Computed values

Q: What does HSE12 give for Mg2SrO3 (P-3m1)?
A: The calculated band gap is 5.26 eV.

Task: estimate the r2SCAN result for CoPt<sub>2</sub>Pd<sub>2</sub> (I4mm) (in the CoPt<sub>2</sub>Ni<sub>2</sub> lattice) (remark: doubtful; without LO-TO splitting).
Answer: highest zone-center phonon frequency 310 cm⁻¹

Q: What does PBEsol give for KLu<sub>2</sub>NbO<sub>6</sub> (R3)?
A: The static dielectric constant is 15.0.

Task: estimate the PET-OMat-S (machine-learned potential) result for In<sub>2</sub>TlAl<sub>2</sub>Sb<sub>5</sub> (Imm2).
Answer: shear modulus (Hill average) 20.52 GPa, Young's modulus (Hill average) 52.53 GPa, Poisson's ratio (Hill average) 0.280, longitudinal speed of sound in a polycrystal 3.555 km/s, transverse speed of sound in a polycrystal 1.965 km/s and elastic Debye temperature 200.7 K

Q: What does r2SCAN+D3(BJ) give for CsAu3S2 (P-3m1)?
A: The calculated band gap is 2.55 eV.

Task: estimate the PBEsol result for NaCuC<sub>2</sub> (P4/mmm) (-0.5% strain applied along the [100] axis) (remark: without LO-TO splitting).
Answer: highest zone-center phonon frequency 1967 cm⁻¹

Q: What does r2SCAN give for InGa<sub>6</sub>P<sub>7</sub> (R3m) (at 2 GPa)?
A: The lattice constant a is 3.868 Å, the lattice constant c is 66.55 Å, the density is 4.332 g/cm³, the mean distance to the nearest neighbour is 2.351 Å, the shortest distance from Ga to its first shell of neighbours is 2.329 Å and the longest distance from Ga to its first shell of neighbours is 2.361 Å.

Task: estimate the PET-MAD-S 1.6 (machine-learned potential) result for Zn<sub>2</sub>SeTe (R-3m).
Answer: volume 21.1 Å³ per atom